First-principles data

According to GW (G0W0@r²SCAN), SnPtO4 [P2/m] has a calculated band gap of 1.6 eV. At the HSE06 level, Nb3Ru5Co4 [Pmmm] shows a formation energy of 0.0 eV per atom. At the PBE0 level, Al3PAs2 [I-4m2] shows a calculated smallest direct gap of 3.299 eV. At the r2SCAN level, Ca2TiBiSe6 [R-3] shows a formation energy of -1.2 eV per atom.